crystal; space group; functional; diffusion Monte Carlo cohesive energy [eV per atom]; experimental value
BaI₂·2H₂O; C2/c, monoclinic; diffusion Monte Carlo on cohesion (with LDA's fixed nodes); 3.64; -
K6MgTe4; P63mc; diffusion Monte Carlo on cohesion (with LDA's fixed nodes); 2.78; -
Cs₂O₂; Immm, orthorhombic; diffusion Monte Carlo on cohesion (with LDA's fixed nodes); 2.91; -
Sb₄Se₃Te₃; Cm, monoclinic; diffusion Monte Carlo on cohesion (with LDA's fixed nodes); 2.791; -
SbSiTe₃; R3̄, rhombohedral; diffusion Monte Carlo on cohesion (with LDA's fixed nodes); 3.006; -
BLi₃O₈P₂; P1̄, triclinic; diffusion Monte Carlo on cohesion (with LDA's fixed nodes); 5.39; -
LiO₂Sc; I4₁/amd, tetragonal; diffusion Monte Carlo on cohesion (with LDA's fixed nodes); 6.02; -
rock-salt BaO; -; diffusion Monte Carlo on cohesion (with LDA's fixed nodes); 5.10; cohesive energy = 235 kcal/mol, or 5.1 eV per atom (six-coordinate structure)
As₂BaP; C2/m, monoclinic; diffusion Monte Carlo on cohesion (with LDA's fixed nodes); 3.50; -
BaCd₂P₂; P3̄m1, trigonal; diffusion Monte Carlo on cohesion (with LDA's fixed nodes); 2.93; -
rock-salt SSr; Fm3̄m, cubic; diffusion Monte Carlo on cohesion (with LDA's fixed nodes); 4.75; cohesive energy = 910 kJ/mol, or 4.72 eV per atom (heats of formation)
I₆KNa₂Sc; R3, rhombohedral; diffusion Monte Carlo on cohesion (with LDA's fixed nodes); 3.02; -
Ca2P2Se6; P21/c; diffusion Monte Carlo on cohesion (with LDA's fixed nodes); 3.63; -
Al₂Mg₂S₅; P3̄m1, trigonal; diffusion Monte Carlo on cohesion (with LDA's fixed nodes); 4.26; -
CsS₄Te₂; P1, triclinic; diffusion Monte Carlo on cohesion (with LDA's fixed nodes); 2.707; -
CF₂N₂Sr₂; P3̄m1, trigonal; diffusion Monte Carlo on cohesion (with LDA's fixed nodes); 5.58; -